{"compound": "RbAuF4 (rubidium tetrafluoroaurate)", "space_group": "#140", "method": "HSE06", "computed band gap [eV]": 4.7}
{"compound": "Ce2Co2In", "space_group": "P4/mbm", "system": "no spin", "method": "r2SCAN", "formation energy [eV per atom]": -0.2}
{"compound": "K6Fe2O5", "space_group": "#8", "method": "r2SCAN", "computed least direct gap [eV]": 2.03}
{"compound": "Cs2LiYBr6", "space_group": "Fm-3m", "method": "r²SCAN+rVV10", "computed band gap [eV]": 4.5, "experiment": "band gap 5.7 eV"}
{"compound": "MoIr3Al4", "space_group": "#229", "method": "PBE", "density [g/cm³]": 11.51, "energy above competing phases [meV/atom]": 124, "cohesive energy [eV/atom]": 5.91, "states at Fermi level [per eV per atom]": 0.73}
{"compound": "Li2PtF6 (lithium hexafluoroplatinate(IV))", "space_group": "#136", "method": "HSE06", "computed least direct gap [eV]": 4.83}
{"compound": "Cs2AgCuF6", "space_group": "#225", "method": "HSE06", "volume [Å³ per atom]": 17}
{"compound": "Ba2ZnP2", "space_group": "#72", "method": "HSE06", "computed least direct gap [eV]": 1.43}